Simulation summary

When tetragonal Be2GeO7Y2 (space group P-421m, #113) is calculated with r2SCAN meta-GGA, the formation enthalpy is -3.13 eV atom⁻¹.

We ran r2SCAN meta-GGA on monoclinic P64V15W (space group C2, #5) and found that its formation enthalpy is -0.44 eV atom⁻¹.